DFT results

## YB2C2 in P4/mbm, Ta substituting for Y, 1 in 8
r2SCAN results
cell length a: 5.326 angstrom
lattice constant c: 3.500 angstrom
average distance from the dopant site to its 16 nearest neighbors: 2.640 angstrom
relative change in mean atomic volume: -2.612 %

## W2MoSi6 in C2/m
r2SCAN results
cell length a: 8.443 angstrom
lattice constant b: 3.206 angstrom
lattice constant c: 9.632 angstrom
D_calc: 8.706 g/cc
nearest-neighbor distance averaged over all atoms: 2.587 angstrom
conventional-cell β: 112.3 deg

## ScGe2SbTe5 in P3m1, bismuth at the tellurium position (next to 3 Sc), substituted fraction x = 1/20
rVV10 results
cell length a: 4.275 angstrom
average distance from the dopant site to its 3 nearest neighbors: 3.064 angstrom
relative change in mean atomic volume: -0.090 %

## MgCd2ZnO4 in P3m1, gallium at the cadmium position (site 1 of 2), substituted fraction x = 1/8
PBEsol results
cell length a: 3.386 angstrom
lattice constant c: 11.07 angstrom
average distance from the dopant site to its 4 nearest neighbors: 1.876 angstrom
relative change in mean atomic volume: -1.712 %

## Hf2Ge in I4/mcm, Zr substituting for Hf, 6.25% Zr
r2SCAN results
cell length a: 6.602 angstrom
lattice constant c: 5.274 angstrom
average distance from the dopant site to its 15 nearest neighbors: 3.206 angstrom
relative change in mean atomic volume: 0.325 %

## SiSe2 in C2/c, sulfur at the selenium position, substituted fraction x = 1/24
r2SCAN+D3(BJ) results
cell length a: 11.30 angstrom
lattice constant b: 5.920 angstrom
lattice constant c: 5.824 angstrom
average distance from the dopant site to its 2 nearest neighbors: 2.140 angstrom
relative change in mean atomic volume: -0.519 %

## Ta2WMo2 in Fmmm
PBEsol results
cell length a: 3.175 angstrom
lattice constant b: 4.566 angstrom
lattice constant c: 22.44 angstrom
D_calc: 15.06 g/cc
nearest-neighbor distance averaged over all atoms: 2.714 angstrom
min. internuclear distance: 2.686 angstrom

## hcp Ir in P63/mmc, substitutional manganese atom, x_Mn = 2.78%
PBE results
cell length a: 2.747 angstrom
lattice constant c: 4.443 angstrom
average distance from the dopant site to its 12 nearest neighbors: 2.716 angstrom
relative change in mean atomic volume: -0.434 %

## Se in P3121, -1% biaxial strain in the (0001) plane
PBEsol results
cell length a: 4.017 angstrom
lattice constant c: 5.142 angstrom
observed: unstrained Se (hexagonal (hP3), P3121): a = 4.366, c = 4.959 Å

## In2AlNP2 in P3m1
r2SCAN results
cell length a: 3.856 angstrom
lattice constant c: 9.516 angstrom
D_calc: 4.507 g/cc
nearest-neighbor distance averaged over all atoms: 2.283 angstrom
min. internuclear distance: 2.170 angstrom

## ThCr2Si2-type BaZn2P2, selenium at the phosphorus position, substituted fraction x = 1/10
r2SCAN results
cell length a: 4.039 angstrom
lattice constant c: 13.18 angstrom
average distance from the dopant site to its 4 nearest neighbors: 2.650 angstrom
relative change in mean atomic volume: 1.091 %

## Ga4Se3S in P3m1, zinc at the gallium position (site 2 of 4), biaxial ε_∥ = +2% on (0001), 25% Zn
PBE+D3(BJ) results
cell length a: 3.812 angstrom
lattice constant c: 15.04 angstrom
average distance from the dopant site to its 4 nearest neighbors: 2.338 angstrom
relative change in mean atomic volume: -3.269 %